Calculated properties

formula  space group  theory  formation energy [eV/atom]
HfS₉SeSn₄  Cm  rVV10  -0.68
ordered Mo₁.₅W₀.₅S₃  Pm  SOGGA11  -0.65